HSE06 on r²SCAN geometries predicts that an O atom (bonded to 1 In and 2 Zn; 3.95 Å from the defect) at two interstitial H from a split H2 (charge 0; as one H on metal and a hydroxyl; the metals nearest to either H are Zn at 1.7 Å, Zn at 1.8 Å, Ga at 2.3 Å, Zn at 2.5 Å and In at 2.7 Å) in amorphous oxide with a metal composition of In:Ga:Zn = 1:3:6 (remark: such values missed their lab check; a learned potential made the glass) has a quadrupole coupling C_Q of ¹⁷O of 2.01 MHz. r²SCAN gives an O atom (bonded to 1 In and 2 Ga; 2.58 Å from the defect) at an O vacancy (charge +2; the missing O was bonded to 2 In and 1 Ga; nearest metals In at 2.2 Å, In at 2.3 Å, Ga at 2.8 Å, Ga at 3.3 Å and Ga at 3.5 Å) in amorphous ternary oxide containing indium and gallium in a mole ratio of 1 to 2 (remark: such values missed their lab check; a learned potential made the glass; includes a lasting rearrangement of the glass) a quadrupole coupling C_Q of ¹⁷O of 6.20 MHz and a field-gradient asymmetry η of 0.23. LAK on r²SCAN geometries predicts that an O atom (bonded to 3 In and 1 Ga; 3.70 Å from the defect) at interstitial H (charge +1; as a hydroxyl; nearest metals In at 2.4 Å, In at 2.6 Å, In at 2.7 Å, Ga at 2.8 Å and Ga at 2.8 Å) in amorphous oxide with a metal composition of In:Ga:Zn = 4:1:1 (remark: such values missed their lab check; a learned potential made the glass; includes a lasting rearrangement of the glass) has a quadrupole coupling C_Q of ¹⁷O of 2.75 MHz. r²SCAN with semicore states predicts that an O atom (bonded to 3 Ga at 1.82 to 1.92 Å) in amorphous ternary oxide containing indium and gallium in a mole ratio of 1 to 5 (defect-free, melt-quenched sample 7) (remark: such values missed their lab check; a learned potential made the glass) has a quadrupole coupling C_Q of ¹⁷O of 4.81 MHz. HSE06 on r²SCAN geometries gives an O atom (bonded to 3 In and 1 Zn; 2.97 Å from the defect) at an O vacancy holding two H (charge +2; as one H on metal and a hydroxyl; the missing O was bonded to 2 In and 1 Ga; nearest metals Ga at 1.7 Å, In at 2.3 Å, In at 2.9 Å, In at 3.3 Å and Zn at 3.4 Å) in amorphous oxide with a metal composition of In:Ga:Zn = 3:1:1 (remark: such values missed their lab check; a learned potential made the glass; includes a lasting rearrangement of the glass) a quadrupole coupling C_Q of ¹⁷O of -4.26 MHz. r²SCAN predicts that an O atom (bonded to 3 Ga; 2.95 Å from the defect) at an O vacancy holding two H (charge +2; as one H on metal and a hydroxyl; the missing O was bonded to 3 Ga; nearest metals Ga at 1.8 Å, Ga at 1.8 Å, Ga at 2.3 Å, Ga at 2.9 Å and Ga at 3.3 Å) in Ga2O3 (amorphous) (remark: such values missed their lab check; a learned potential made the glass) has a quadrupole coupling C_Q of ¹⁷O of -4.15 MHz and a field-gradient asymmetry η of 0.78. r²SCAN predicts that an O atom (bonded to 2 In and 1 Ga; 2.85 Å from the defect) at an O vacancy holding one H (charge +1; as H on metal; the missing O was bonded to 1 In, 1 Ga and 2 Zn; nearest metals Ga at 1.9 Å, Zn at 2.3 Å, In at 2.5 Å, Zn at 2.6 Å and Ga at 3.2 Å) in amorphous oxide with a metal composition of In:Ga:Zn = 3:2:1 (remark: such values missed their lab check; a learned potential made the glass; includes a lasting rearrangement of the glass) has a quadrupole coupling C_Q of ¹⁷O of 5.29 MHz and a field-gradient asymmetry η of 0.56. HSE06 on r²SCAN geometries gives an O atom (bonded to 3 In and 1 Ga; to 2 In and 1 Ga without the defect; 3.04 Å from the defect) at an O vacancy with one H 3.4 Å away (charge -1; as H on metal; the missing O was bonded to 3 In and 1 Zn; the metals nearest to the vacant site are Ga at 1.6 Å, In at 1.7 Å, In at 2.4 Å, Zn at 3.0 Å and In at 3.6 Å) in amorphous oxide with a metal composition of In:Ga:Zn = 2:1:1 (remark: such values missed their lab check; a learned potential made the glass; metals trap two of the electrons, and in HSE06 such forms are almost never as stable as charge +1) a quadrupole coupling C_Q of ¹⁷O of 4.28 MHz. r²SCAN predicts that an O atom (bonded to 3 Ga and 1 Zn; 3.79 Å from the defect) at interstitial H (charge +1; as a hydroxyl; nearest metals Ga at 2.3 Å, Zn at 2.4 Å, Zn at 2.5 Å, Ga at 2.7 Å and Ga at 2.8 Å) in amorphous ternary oxide containing gallium and zinc in a mole ratio of 1 to 1 (remark: such values missed their lab check; a learned potential made the glass) has a quadrupole coupling C_Q of ¹⁷O of 2.82 MHz and a field-gradient asymmetry η of 0.41. r²SCAN gives an O atom (bonded to 2 Ga and 1 Zn; 3.30 Å from the defect) at interstitial H (charge +1; as a hydroxyl; nearest metals Ga at 2.3 Å, Zn at 2.4 Å, Ga at 2.5 Å, Ga at 2.5 Å and Zn at 2.6 Å) in amorphous ternary oxide containing gallium and zinc in a mole ratio of 2 to 1 (remark: such values missed their lab check; a learned potential made the glass) a quadrupole coupling C_Q of ¹⁷O of 5.53 MHz and a field-gradient asymmetry η of 0.37. r²SCAN gives an O atom (bonded to 1 In, 1 Ga and 1 Zn; 3.10 Å from the defect) at interstitial H (charge -1; as H on metal; nearest metals Zn at 1.8 Å, In at 2.0 Å, Zn at 2.6 Å, Ga at 2.8 Å and Ga at 2.9 Å) in amorphous oxide with a metal composition of In:Ga:Zn = 1:3:2 (remark: such values missed their lab check; a learned potential made the glass; usually not the lowest form at this charge) a quadrupole coupling C_Q of ¹⁷O of 4.60 MHz and a field-gradient asymmetry η of 0.79. HSE06 on r²SCAN geometries predicts that an O atom (bonded to 1 Ga and 2 Zn; 3.14 Å from the defect) (the lower in coupling of 2 such) at an O vacancy (charge 0; the missing O was bonded to 1 Ga and 3 Zn; nearest metals Ga at 1.4 Å, Zn at 1.7 Å, Zn at 1.7 Å, Zn at 2.3 Å and Zn at 3.3 Å) in amorphous oxide with a metal composition of In:Ga:Zn = 1:1:2 (remark: such values missed their lab check; a learned potential made the glass) has a quadrupole coupling C_Q of ¹⁷O of 4.79 MHz. r²SCAN with semicore states predicts that an O atom (bonded to 3 Ga at 1.84 to 2.08 Å) in amorphous ternary oxide containing gallium and zinc in a mole ratio of 1 to 2 (defect-free, melt-quenched sample 5) (remark: such values missed their lab check; a learned potential made the glass) has a quadrupole coupling C_Q of ¹⁷O of 4.84 MHz. r²SCAN gives an O atom (bonded to 1 In and 3 Zn; 3.19 Å from the defect) at an O vacancy (charge +2; the missing O was bonded to 1 In and 3 Zn; nearest metals Zn at 2.3 Å, Zn at 2.3 Å, Zn at 2.5 Å, In at 2.5 Å and Zn at 3.1 Å) in amorphous In-Zn oxide (In:Zn = 1:3) (remark: such values missed their lab check; a learned potential made the glass; includes a lasting rearrangement of the glass) a quadrupole coupling C_Q of ¹⁷O of -3.53 MHz and a field-gradient asymmetry η of 0.89. r²SCAN predicts that an O atom (bonded to 1 In and 3 Ga; to 1 In and 2 Ga without the defect; 2.59 Å from the defect) at an O vacancy with one H 3.9 Å away (charge -1; as H on metal; the missing O was bonded to 1 In and 2 Ga; the metals nearest to the vacant site are In at 1.4 Å, Ga at 1.7 Å, Zn at 2.2 Å, Ga at 2.8 Å and Zn at 3.6 Å) in amorphous oxide with a metal composition of In:Ga:Zn = 1:2:1 (remark: such values missed their lab check; a learned potential made the glass; metals trap two of the electrons, and in HSE06 such forms are almost never as stable as charge +1; the sign means little, as η is near 1) has a quadrupole coupling C_Q of ¹⁷O of 2.98 MHz and a field-gradient asymmetry η of 0.90. LAK on r²SCAN geometries predicts that an O atom (bonded to 3 In and 1 Ga; 2.97 Å from the defect) at interstitial H (charge -1; as a hydroxyl; nearest metals In at 2.4 Å, Ga at 2.6 Å, In at 2.6 Å, In at 2.7 Å and In at 2.8 Å) in amorphous ternary oxide containing indium and gallium in a mole ratio of 3 to 1 (remark: such values missed their lab check; a learned potential made the glass; it may ionize in a larger cell; metals trap two of the electrons, and in HSE06 such forms are almost never as stable as charge +1) has a quadrupole coupling C_Q of ¹⁷O of -2.48 MHz. HSE06 on r²SCAN geometries gives an O atom (bonded to 4 In; 3.72 Å from the defect) at an O vacancy holding one H (charge +1; as H on metal; the missing O was bonded to 3 In and 1 Zn; nearest metals In at 2.1 Å, In at 2.2 Å, In at 2.6 Å, Zn at 3.3 Å and In at 3.4 Å) in amorphous ternary oxide containing indium and zinc in a mole ratio of 5 to 1 (remark: such values missed their lab check; a learned potential made the glass) a quadrupole coupling C_Q of ¹⁷O of -2.44 MHz. LAK on r²SCAN geometries gives an O atom (bonded to 1 In, 1 Ga and 1 Zn; to 2 In, 1 Ga and 1 Zn without the defect; 2.18 Å from the defect) at interstitial H (charge +1; as a hydroxyl; nearest metals In at 2.5 Å, In at 2.7 Å, In at 2.8 Å, Zn at 2.9 Å and Zn at 3.1 Å) in amorphous In-Ga-Zn oxide (In:Ga:Zn = 2:1:3) (remark: such values missed their lab check; a learned potential made the glass) a quadrupole coupling C_Q of ¹⁷O of 4.01 MHz. HSE06 on r²SCAN geometries predicts that an O atom (bonded to 1 In and 2 Zn; 3.72 Å from the defect) at interstitial H (charge +1; as a hydroxyl; nearest metals Zn at 2.5 Å, Zn at 2.6 Å, Ga at 3.3 Å, Zn at 3.4 Å and In at 3.4 Å) in InGaZnO4 (amorphous, low density, 5.24 g/cm³) (remark: such values missed their lab check; a learned potential made the glass; includes a lasting rearrangement of the glass) has a quadrupole coupling C_Q of ¹⁷O of 5.33 MHz. LAK on r²SCAN geometries predicts that an O atom (bonded to 3 Ga at 1.86 to 2.02 Å) in amorphous ternary oxide containing gallium and zinc in a mole ratio of 5 to 1 (defect-free, melt-quenched sample 7) (remark: such values missed their lab check; a learned potential made the glass) has a quadrupole coupling C_Q of ¹⁷O of 5.85 MHz. r²SCAN gives an O atom (bonded to 1 In and 2 Ga; 3.99 Å from the defect) at interstitial H (charge -1; as a hydroxyl; nearest metals Ga at 2.1 Å, Ga at 2.3 Å, In at 2.4 Å, Zn at 2.7 Å and Zn at 3.2 Å) in amorphous oxide with a metal composition of In:Ga:Zn = 2:3:1 (remark: such values missed their lab check; a learned potential made the glass; the structure isn't a minimum in HSE06; metals trap two of the electrons, and in HSE06 such forms are almost never as stable as charge +1) a quadrupole coupling C_Q of ¹⁷O of 4.06 MHz and a field-gradient asymmetry η of 0.75. LAK on r²SCAN geometries gives an O atom (bonded to 2 In and 1 Zn; to 3 In and 1 Zn without the defect; 3.02 Å from the defect) at interstitial H (charge +1; as a hydroxyl; nearest metals Zn at 2.2 Å, In at 2.5 Å, Zn at 2.5 Å, In at 2.5 Å and In at 2.6 Å) in amorphous oxide with a metal composition of In:Ga:Zn = 5:1:6 (remark: such values missed their lab check; a learned potential made the glass) a quadrupole coupling C_Q of ¹⁷O of 2.96 MHz. HSE06 on r²SCAN geometries gives an O atom (bonded to 1 Ga and 2 Zn; 3.62 Å from the defect) at interstitial H (charge -1; as a hydroxyl; nearest metals Zn at 2.3 Å, Zn at 2.4 Å, Zn at 2.6 Å, Ga at 2.6 Å and Zn at 2.6 Å) in amorphous Ga-Zn oxide (Ga:Zn = 1:5) (remark: such values missed their lab check; a learned potential made the glass; metals trap two of the electrons, and in HSE06 such forms are almost never as stable as charge +1; includes a lasting rearrangement of the glass; the sign means little, as η is near 1) a quadrupole coupling C_Q of ¹⁷O of -4.75 MHz. LAK on r²SCAN geometries predicts that an O atom (bonded to 3 In and 1 Zn; 3.70 Å from the defect) at interstitial H (charge -1; as a hydroxyl; nearest metals In at 2.5 Å, In at 2.7 Å, In at 2.8 Å, In at 2.8 Å and In at 3.1 Å) in amorphous ternary oxide containing indium and zinc in a mole ratio of 1 to 1 (remark: such values missed their lab check; a learned potential made the glass; it may ionize in a larger cell; metals trap two of the electrons, and in HSE06 such forms are almost never as stable as charge +1) has a quadrupole coupling C_Q of ¹⁷O of 2.76 MHz. r²SCAN gives an O atom (bonded to 3 In and 1 Ga; 3.95 Å from the defect) at interstitial H (charge +1; as a hydroxyl; nearest metals In at 2.5 Å, In at 2.6 Å, Zn at 2.6 Å, In at 2.7 Å and Zn at 2.7 Å) in amorphous oxide with a metal composition of In:Ga:Zn = 5:1:3 (remark: such values missed their lab check; a learned potential made the glass) a quadrupole coupling C_Q of ¹⁷O of 1.25 MHz and a field-gradient asymmetry η of 0.51. HSE06 on r²SCAN geometries predicts that an O atom (bonded to 1 Ga and 2 Zn; 3.67 Å from the defect) at interstitial H (charge +1; as a hydroxyl; nearest metals Zn at 2.5 Å, Ga at 2.5 Å, Ga at 2.6 Å, Zn at 2.6 Å and Ga at 2.7 Å) in amorphous oxide with a metal composition of In:Ga:Zn = 1:4:1 (remark: such values missed their lab check; a learned potential made the glass) has a quadrupole coupling C_Q of ¹⁷O of 5.58 MHz. HSE06 on r²SCAN geometries gives an O atom (bonded to 4 In; 2.62 Å from the defect) at interstitial H (charge -1; as a hydroxyl; nearest metals In at 2.5 Å, In at 2.7 Å, In at 2.7 Å, In at 2.7 Å and In at 2.8 Å) in amorphous ternary oxide containing indium and gallium in a mole ratio of 2 to 1 (remark: such values missed their lab check; a learned potential made the glass; metals trap two of the electrons, and in HSE06 such forms are almost never as stable as charge +1; includes a lasting rearrangement of the glass) a quadrupole coupling C_Q of ¹⁷O of 1.84 MHz. HSE06 on r²SCAN geometries gives an O atom (bonded to 3 In; 3.65 Å from the defect) at an O vacancy holding one H (charge -1; as H on metal; the missing O was bonded to 3 In and 1 Zn; nearest metals In at 1.9 Å, In at 2.1 Å, In at 2.6 Å, Zn at 2.7 Å and In at 2.9 Å) in amorphous ternary oxide containing indium and zinc in a mole ratio of 2 to 1 (remark: such values missed their lab check; a learned potential made the glass; it may ionize in a larger cell; metals trap two of the electrons, and in HSE06 such forms are almost never as stable as charge +1) a quadrupole coupling C_Q of ¹⁷O of 5.00 MHz. LAK on r²SCAN geometries gives an O atom (bonded to 3 In; 3.61 Å from the defect) at an O vacancy (charge +2; the missing O was bonded to 2 In and 1 Ga; nearest metals Ga at 1.3 Å, In at 2.4 Å, In at 2.5 Å, Zn at 2.9 Å and In at 3.3 Å) in amorphous oxide with a metal composition of In:Ga:Zn = 10:1:1 (remark: such values missed their lab check; a learned potential made the glass; includes a lasting rearrangement of the glass) a quadrupole coupling C_Q of ¹⁷O of 3.14 MHz.